Simulation summary

With mBEEF, we obtain for Al<sub>2</sub>Au<sub>4</sub>CaSr (C2/m) a density of states within about 0.4 eV of the Fermi level of 0.397 states/eV per atom.